DD-PBE0 on HSE06 geometries run on BN (F-43m), C–C complex (CN–CB), +1 charge state, S = 1/2, symmetry close to Cs finished: total spin-up minus spin-down population of the B atoms = 0.15 electrons, total spin-up minus spin-down population of the C atoms = 0.30 electrons, total spin-up minus spin-down population of the N atoms = 0.54 electrons